Crystal & Symmetry & System & Method & Remark & Result \\
\hline
PdAu4Ag4 & I4/mmm & - & DFT-r2SCAN & - & density of states within about 0.2 eV of the Fermi level 0.236 states/eV per atom \\
CoGa2 & P21/m & Al substituting for Ga (11-fold site), 1 in 24 & DFT-r2SCAN & - & lattice constant a 3.722 Å; lattice constant b 10.34 Å; lattice constant c 6.550 Å; mean distance from the doped site to its 11 nearest neighbours 2.671 Å; change in volume per atom -0.088 % \\
Cs2PdSe2 & Pbam, #55 & - & DFT-r2SCAN & - & bulk modulus 28 GPa \\
Cs2NiH4 (100) & I4/mmm, #139 & 15.2 Å film & DFT (LDA) & - & electron affinity 2.23 eV \\
TaW4Ge2Si8 & I4/mmm, #139 & Al dopant on a Si site (AlSi) (site 2 of 4), 6.25% Al & SOGGA & - & density of states within about 0.4 eV of the Fermi level 0.210 states/eV per atom \\
RaCrS2 & - & thin film exposing the (001) face, about 9 Å thick (on the ordered crystal's own axes), with Te for the outermost S & DFT-r2SCAN & - & net magnetic moment 1.00 μB/atom \\
FeAs4 (010) & C2/m, #12 & 11.2 Å film & DFT-r2SCAN & - & electron affinity 4.81 eV \\
Be2SeTe & I-42d, #122 & P dopant on a Se site (PSe), 1 in 16 & r2SCAN+rVV10 & doubtful: it includes the strain energy of another functional's geometry & substitution energy 2.12 eV \\
Y2RuNi & Fm-3m, #225 & neutral vacant Ni site (VNi), 32-atom cell, from the pure elements & DFT-r2SCAN & - & formation energy 0.64 eV \\
Y5ScPt6 & C2/m, #12 & - & DFT-HSE06 & - & density of states within about 0.4 eV of the Fermi level 0.473 states/eV per atom \\
Al2In2SbTe3 & Imm2, #44 & - & PET-MAD-S 1.6 (machine-learned potential) & - & shear modulus (Hill average) 30.46 GPa; Young's modulus (Hill average) 76.06 GPa; highest zone-centre vibration of the computed cell 235.0 cm⁻¹; Poisson's ratio (Hill average) 0.248; longitudinal speed of sound in a polycrystal 3.862 km/s; transverse speed of sound in a polycrystal 2.235 km/s \\
Ba3Zn4Ge2 & C2/m & - & r2SCAN+SOC & - & density of states within about 0.2 eV of the Fermi level 0.546 states/eV per atom \\
Hf2TaRu & P4/mmm, #123 & - & DFT-r2SCAN & - & density of states within about 0.2 eV of the Fermi level 0.847 states/eV per atom; mean Fermi velocity 4.489 10⁵ m/s \\
Ti2ZrMoTe8 & P2/m & - & r2SCAN+rVV10 & not the ground state & mean spacing of the layers 6.653 Å \\
KCl2 & C2/m & - & MACE-MPA-0 (machine-learned potential) & - & volume 35.2 Å³/atom \\
Ga3Al2PSb4 (11-20) & R3m, #160 & 6.4 Å film & DFT-r2SCAN & - & electron affinity 4.76 eV \\
Au2In (101) & I4/mcm, #140 & 13.6 Å film & r2SCAN+D3(BJ)-ATM & doubtful & density of states within about 0.2 eV of the Fermi level 0.305 states/eV per atom \\
ScRuNiSi2 & I-4m2 & - & DFT-PBEsol & - & lowest optical phonon at the zone centre (negative if imaginary) 164.2 cm⁻¹ \\
Cs2ZnCl3F2 & Amm2, #38 & - & TM & doubtful: it includes the strain energy of another functional's geometry & formation energy -1.85 eV/atom \\
InAl3As3Sb & P3m1 & (11-20) surface, 4.2 Å film & DFT-r2SCAN & - & theoretical smallest direct gap 2.211 eV \\
CaCo2Si2 & I4/mmm & (100) surface, 11.5 Å film & DFT (LDA) & - & density of states within about 0.2 eV of the Fermi level 0.585 states/eV per atom \\
Mn3Fe & P63/mmc & (10-10) surface, 12.7 Å film & MACE-MPA-0 (machine-learned potential) & - & surface energy 2.98 J/m2 \\
Nb6ZrV2Cr3 & Cmmm & - & SOGGA11 & doubtful: it includes the strain energy of another functional's geometry & formation energy 0.10 eV/atom \\
delafossite PdCoO2 & R-3m & - & DFT (LDA) & - & density of states within about 0.4 eV of the Fermi level 0.449 states/eV per atom \\